Calculated properties

Crystal; Case; Functional; net unpaired electron count at an internuclear distance of 0.2 Å; net unpaired electron count at an internuclear distance of 0.25 Å; net unpaired electron count at an internuclear distance of 0.3 Å; net unpaired electron count at an internuclear distance of 0.35 Å; net unpaired electron count at an internuclear distance of 0.4 Å; net unpaired electron count at an internuclear distance of 0.45 Å
isolated neutral F–Tc atom pair; most stable electronic state found within the spin-unrestricted approach; scalar-relativistic r2SCAN; 2; 2; 2; 2; 2; 2